r²SCAN+rVV10 predicts that KTlTe2 (space group P-6m2) has a magnetic moment of 0.00 μB per atom.
r²SCAN+U predicts that TlCoO2 (space group P21/m) has a magnetic moment of 0.00 μB per atom.
r2SCAN meta-GGA predicts that cubic NaZr3N4 (space group Pm-3m) has a magnetic moment of 0.00 μB per atom.
r2SCAN meta-GGA predicts that tetragonal CoRh2Zn (space group I-4m2) (remark: the magnetic order is undecided) has a magnetic moment of 0.79 μB per atom.
r²SCAN+rVV10 predicts that hexagonal tantalum carbosulfide (Ta2CS2) (space group P63/mmc) has a magnetic moment of 0.00 μB per atom.
r²SCAN+D4 predicts that rhombohedral Ge3Ir2Te3 (space group R-3) has a magnetic moment of 0.00 μB per atom.
r2SCAN meta-GGA predicts that triclinic MgBeGa2Te5 (space group P1) has a magnetic moment of 0.00 μB per atom.
r²SCAN+rVV10 gives hexagonal AgScSe2 (space group P63mc) a magnetic moment of 0.00 μB per atom.
r²SCAN+rVV10 predicts that hexagonal Tl3TaSe2 (space group P-6m2) has a magnetic moment of 0.00 μB per atom.
r2SCAN meta-GGA predicts that tetragonal Pb2OF2 (space group P42/nmc) has a magnetic moment of 0.00 μB per atom.
r2SCAN meta-GGA predicts that orthorhombic sodium vanadium trioxide (NaVO3) (space group Ama2) has a magnetic moment of 0.00 μB per atom.
r2SCAN meta-GGA predicts that scheelite lithium yttrium fluoride has a magnetic moment of 0.00 μB per atom.
DFT (PBEsol) gives tetragonal ThAu2Al2 (space group I4/mmm) a magnetic moment of 0.00 μB per atom.
r2SCAN meta-GGA predicts that LaIrSiN (space group P4/nmm) has a magnetic moment of 0.00 μB per atom.
r²SCAN+rVV10 predicts that monoclinic ordered K0.2Na0.8Cl (space group C2/m) has a magnetic moment of 0.00 μB per atom.
r2SCAN meta-GGA predicts that hexagonal ordered Ba0.75Sr0.25 (space group P63/mmc) has a magnetic moment of 0.00 μB per atom.
r2SCAN meta-GGA predicts that trigonal LiCuAl2 (space group P-3m1) has a magnetic moment of 0.00 μB per atom.
DFT (PBEsol) predicts that Na2Zn2AsP (space group P-6m2) has a magnetic moment of 0.00 μB per atom.
HSE06 hybrid DFT gives rhombohedral K4TiOS3 (space group R3m) a magnetic moment of 0.00 μB per atom.
r2SCAN meta-GGA gives monoclinic TaSeS (space group P21/m) a magnetic moment of 0.00 μB per atom.
rev-vdW-DF2 predicts that demicheleite-(I) (bismuth thioiodide) has a magnetic moment of 0.00 μB per atom.
r²SCAN+rVV10 gives Bi2Ni9S8 (space group P4/mmm) (remark: the magnetic order is undecided) a magnetic moment of 0.00 μB per atom.
r2SCAN meta-GGA gives rhombohedral LuSb2O4Cl (space group R-3m) a magnetic moment of 0.00 μB per atom.
r²SCAN+rVV10 gives orthorhombic calcium metaniobate (CaNb2O6) (space group Aea2) a magnetic moment of 0.00 μB per atom.
vdW-DF3-opt2 gives rhombohedral Li4AgH3 (space group R-3m) a magnetic moment of 0.00 μB per atom.
r²SCAN+D4 gives trigonal AlGeS3 (space group P-31m) a magnetic moment of 0.00 μB per atom.
r2SCAN meta-GGA predicts that hexagonal LiZrIr2 (space group P63/mmc) has a magnetic moment of 0.00 μB per atom.
r2SCAN meta-GGA gives tetragonal Tl5Se3 (space group I4/mcm) a magnetic moment of 0.00 μB per atom.
r2SCAN meta-GGA gives hexagonal Pd2PbBi (space group P-6m2) a magnetic moment of 0.00 μB per atom.
r2SCAN meta-GGA gives Cd4Tl3 (space group R-3m) a magnetic moment of 0.00 μB per atom.
r²SCAN+rVV10 gives Lu2ZrSb2 (space group P4/nmm) a magnetic moment of 0.00 μB per atom.
r2SCAN meta-GGA predicts that rhombohedral ZrTaN3 (space group R3c) has a magnetic moment of 0.00 μB per atom.